First-principles data

With HSE06, we obtain for V_O–Ga_Al in α-aluminum(III) oxide (R-3c) (charge -1, spin 1/2, about C1 symmetry, nucleus: O with 4 Al at 1.83 to 2.00 Å, 2.9 Å from the atom with the most spin) a smallest-magnitude principal value of the ¹⁷O hyperfine tensor of -34.1 MHz, an intermediate-magnitude principal value of the ¹⁷O hyperfine tensor of -34.2 MHz, a ¹⁷O principal hyperfine coupling constant (largest in magnitude) of -46.2 MHz and a core contribution to the ¹⁷O Fermi contact term of 2.53 MHz.